First-principles data

compound & system & method & remark & IR intensity per cell from the dynamic dipole normal to the surface [km/mol] \\
\hline
hydroxylated α-cristobalite SiO$_{2}$(101) (single silanols, 4.9 OH/nm²) & band of the rock of CH3 bonded to C (mixed with the rock of CH2 bonded to C and N; the 2nd highest in wavenumber of 3 such; one mode per cell) at the reacting site after the step O-H* + SiMe3(NEt2) → O-SiMe2(NEt2)* + CH4, computational cell 1.6 nm² in area & r2SCAN+rVV10 & not checked against measurements; the product may have lower forms & 1.9 \\